orthorhombic Ta2SnTe4 (Imm2); DFT-r2SCAN; ΔEf: -0.25 eV/atom
Hf3NbC2Si2 (P-6m2); DFT (LDA); optical reflectance for 589 nm light: 51.03 %; RI at 589 nm: 3.447; optical extinction coefficient at a wavelength of 589 nm: 2.895; RI at 193 nm: 1.894; optical extinction coefficient at a wavelength of 193 nm: 2.405